DFT results

chalcopyrite CuGaSe2 (I-42d, no. 122)
functional: optB86b-vdW
remark: doubtful: it includes the strain energy of another functional's geometry
formation energy: -0.45 eV atom⁻¹
experiment: formation enthalpy = -316.6 kJ/mol, or -0.8203 eV/atom

InGa2Al4PAs6 (Cm, no. 8)
functional: DFT-LDA
remark: doubtful: it includes the strain energy of another functional's geometry
formation energy: -0.37 eV atom⁻¹

tetragonal YBa2Cu3O6 (P4/mmm, no. 123)
functional: MACE-MPA-0 (machine-learned potential)
formation energy: -2.02 eV atom⁻¹

In6As3Sb2P (P31m, no. 157)
functional: PBE+D3
formation energy: -0.20 eV atom⁻¹

Sr2CoMnO5 (P4/mmm)
functional: WC
formation energy: -2.27 eV atom⁻¹

Hf2ZrTiS8 (P2/m)
functional: rev-vdW-DF2
remark: doubtful: it includes the strain energy of another functional's geometry
formation energy: -1.65 eV atom⁻¹

CdSnSi2O7 (C2, no. 5)
functional: GGA-PBE
remark: doubtful: it includes the strain energy of another functional's geometry
formation energy: -2.10 eV atom⁻¹

ICl3F12 (Cm)
functional: PET-MAD-S 1.6+D3(BJ) (machine-learned potential)
formation energy: -0.91 eV atom⁻¹